{"compound": "Ti3Zn3N", "space_group": "Fd-3m", "system": "C substituting for N, 1 in 4", "method": "MACE-MPA-0 (machine-learned potential)", "substitution energy [eV]": 2.04}
{"compound": "Co2SbAsS2(001) surface", "space_group": "#4", "system": "t_film = 5.7 Å", "method": "DFT (PBE)", "CBM depth below vacuum [eV]": 4.43}
{"compound": "HoBi", "space_group": "Fm-3m", "method": "DFT (r2SCAN)", "net spin moment [Bohr magnetons per atom]": 1.96}
{"compound": "B1 zirconium nitride", "method": "DFT (PBE)", "density of states N(E) averaged over approximately E_F ± 0.2 eV [states/eV per atom]": 0.338, "mean Fermi speed [10⁵ m/s]": 10.07}
{"compound": "MoSTe", "system": "Br substituting for S in a sheet, 1 in 12", "method": "DFT (PBE)", "theoretical maximum gap around the Fermi energy [eV]": 0.931, "theoretical energy gap between occupied and unoccupied states [eV]": 0.000}
{"compound": "GaSc2AlB2N6", "space_group": "#8", "method": "DFT (PBE)", "remark": "doubtful: the cell and its end members may not have kept one structure", "enthalpy of mixing ΔH_mix from the Cm end members GaAl3B2N6 and GaSc3B2N6 [meV/atom]": -51.91}
{"compound": "LiBaGaP2 (lithium barium gallium phosphide)", "space_group": "#119", "system": "(100)-oriented surface, t_film = 4.0 Å", "method": "PBE+D3", "remark": "doubtful: it includes the strain energy of another functional's geometry", "γ_surf [J/m2]": 0.76}
{"compound": "BiSbSTe2", "space_group": "#160", "system": "2D slab, number of layers: 1", "method": "PBE+D3(BJ)", "avg. NN distance r_NN [angstrom]": 2.921, "distance between the outermost atomic planes [angstrom]": 7.248, "lattice constant a [angstrom]": 4.161}
{"compound": "NbTiCN", "space_group": "#119", "method": "DFT (r2SCAN)", "density of states N(E) averaged over approximately E_F ± 0.4 eV [states/eV per atom]": 0.330, "enthalpy of mixing ΔH_mix from the P4/mmm end members NbTiN2 and NbTiC2 [meV/atom]": -38.55}
{"compound": "MgCdTe2 (magnesium cadmium telluride)", "space_group": "#156", "system": "Sb_{Te} (next to 3 Cd and 1 Mg), 1 out of 18", "method": "DFT (r2SCAN)", "largest on-site spin moment [μ_B]": 0.193}
{"compound": "Tl2SrPbI6 (thallium strontium lead iodide)", "space_group": "#12", "method": "PET-MAD-S 1.6 (machine-learned potential)", "cell volume per atom [Å³/atom]": 43.0}
{"compound": "WPdSi (tungsten palladium silicide)", "space_group": "#189", "method": "DFT-LDA", "density of states N(E) averaged over approximately E_F ± 0.4 eV [states/eV per atom]": 0.620}